{"compound": "h-BN-like AlN with 6.25% Si and 2.08% compensating vacancies on the cation sublattice, constrained to be planar", "system": "in-plane cell vectors of the wurtzite phase's (0001) plane scaled by +1% biaxial strain, one special quasi-random Al44Si3N48 cell", "method": "HSE06 on r²SCAN+rVV10 geometries", "remark": "not checked against measurements", "highest filled level relative to the wurtzite film's (aligned at the anions) [eV]": 0.14, "lowest empty level relative to the wurtzite film's (aligned at the anions) [eV]": 0.79}